Task: estimate the r2SCAN meta-GGA result for Cd2MgTe3 in Cmc21, no. 36.
Answer: formation enthalpy -0.73 eV per atom

Q: What does r²SCAN+rVV10 give for osarsite (OsAsS) in P21/c, no. 14?
A: The formation enthalpy is -0.45 eV per atom.

Q: What does HSE06+D3 give for Sc2Sr3O5Br2 in I4/mmm, no. 139?
A: The formation enthalpy is -3.23 eV per atom.

Task: estimate the r²SCAN+rVV10 result for ordered Mg0.5Cd0.5Te0.75Se0.25 in Cm, no. 8.
Answer: average volume per atom 32.0 Å³ per atom

Task: estimate the r2SCAN meta-GGA result for Zn3MnS4 in I-42m.
Answer: frequency of the softest optical mode at the Brillouin-zone center 91 cm^-1

Task: estimate the PBE0 result for ZnSrB2O5 in C2, no. 5 (remark: without LO-TO splitting).
Answer: ω_max(Γ) 1382 cm^-1

Task: estimate the HSE06 hybrid DFT result for chekhovichite (Bi2Te4O11).
Answer: static εr 25.4

Task: estimate the r2SCAN meta-GGA result for Dy2Fe3Ni in R-3m.
Answer: rigidity modulus 46 GPa and Young's modulus (Y) 119 GPa

Q: What does HSE06 hybrid DFT give for beta-bismuth arsenate?
A: The computed minimum direct band gap is 4.57 eV.

Q: What does r2SCAN meta-GGA give for Al12Pd7Y2 in P-6, no. 174?
A: The formation enthalpy is -0.81 eV per atom.

Q: What does r2SCAN meta-GGA give for RuCa2H6 in Fm-3m, no. 225?
A: The net magnetization is 0.00 μ_B/atom.

Q: What does r2SCAN meta-GGA give for AlZnSbTe in Pca21, no. 29?
A: The formation enthalpy is -0.40 eV per atom.

Q: What does r2SCAN meta-GGA give for Cd2HgO3 in C2/m, no. 12?
A: The net magnetization is 0.00 μ_B/atom.

Q: What does r2SCAN meta-GGA give for V2TiC2 in Immm, no. 71?
A: The crystal density is 5.22 g/cm³, the formation energy with respect to competing phases is 13 meV/atom, the cohesive energy is 6.58 eV per atom and the N(EF) is 0.36 per eV per atom.

Q: What does r²SCAN, of the electrons alone, at long wavelengths give for magnesium zirconate in R-3, no. 148?
A: The Δn is 0.157 and the optical index n is 1.965.

Q: What does Meep, on r²SCAN give for Pd12ZrY3 in P4/mmm, no. 123?
A: The wire-grid polarizer extinction ratio at 248 nm is 27.4 dB and the wire-grid polarizer transmittance at 248 nm is 50 %.

Task: estimate the Boltzmann transport at a constant relaxation time (r²SCAN's bands fitted to HSE06's, with spin-orbit coupling) result for BeCu2SiTe4 in I-42m, no. 121 (temperature: 600, bands: hse06, doping: 19).
Answer: p-type Seebeck coefficient S (10¹⁹ cm⁻³, 600 K, CRTA) 307 μV/K, hole inertial (conductivity) effective mass at 600 K for p = 10¹⁹ cm⁻³ 0.45 mₑ, Nv*K* for 10¹⁹ holes/cm³ at T = 600 K 1.3, power factor S²σ at optimal hole doping at 600 K for a relaxation time of 10 fs 17.6 μW/(cm K²), maximum p-type power factor along the best axis at 600 K (τ = 10 fs) 18.3 μW/(cm K²) and ratio of the maximum p-type power factor along the best axis to the worst-axis power factor at the same carrier concentration and 600 K 1.1

Task: estimate the HSE06 hybrid DFT result for Ba2CuAs2O8 in C2/m, no. 12.
Answer: computed band-gap energy 4.21 eV

Q: What does r2SCAN meta-GGA give for the (100) face of ZnCd2S3 in Imm2, no. 44?
A: The surface energy γ is 0.46 J/m^2.

Q: What does HSE06 hybrid DFT give for GaZnAgS3 in Cm, no. 8?
A: The computed band-gap energy is 1.93 eV.

Task: estimate the r2SCAN meta-GGA result for Sr3Cu4Sb4 in C2/m.
Answer: average volume per atom 24.6 Å³ per atom

Q: What does HSEsol give for MgSr2Sb2 in Cmc21, no. 36?
A: The net magnetization is 0.00 μ_B/atom.

Task: estimate the Meep, on r²SCAN with the gap of HSE06 result for calcite-type scandium borate in R-3c, no. 167.
Answer: metalens zone efficiency at 365 nm 42.3 %

Q: What does HSE06 hybrid DFT give for tristrontium silicate in I4/mcm, no. 140?
A: The computed minimum direct band gap is 5.59 eV and the computed energy gap including spin-orbit interaction is 5.56 eV.